crystal; system; functional; remark; E(2 OH) − E(intact molecule) [eV]
single H₂O (molecular or dissociated into 2 OH) in a-InGaO (In:Ga = 1:5); at a site beside a void where it rests at charge 0 as two hydroxyls, with O bonded to Ga at 1.97 Å, Ga at 2.12 Å, and O bonded to Ga at 1.93 Å, In at 2.17 Å; HSE06 (relaxed in HSE06); "a learned potential made the glass; not checked against measurements, and a related check on crystals missed; one site in one model"; -0.16
single H₂O (molecular or dissociated into 2 OH) in a-GaZnO (Ga:Zn = 1:2); at a site beside a void where it rests at charge 0 as two hydroxyls, with O bonded to Ga at 1.98 Å, Zn at 2.06 Å, Zn at 2.11 Å, and O bonded to Zn at 2.03 Å, Zn at 2.08 Å, Zn at 2.09 Å; DD-PBE0; "a learned potential made the glass; not checked against measurements, and a related check on crystals missed; one site in one model"; -0.54
water molecule taken up intact or as two OH groups by an amorphous oxide of indium, gallium and zinc in the atomic ratio 1:1:2; at a site beside a void where it rests at charge 0 as two hydroxyls, with O bonded to Zn at 2.06 Å, Zn at 2.08 Å, In at 2.18 Å, and O bonded to Ga at 1.90 Å, Zn at 2.07 Å; DD-PBE0; "a learned potential made the glass; not checked against measurements, and a related check on crystals missed; one site in one model; includes a lasting rearrangement of the glass"; -0.62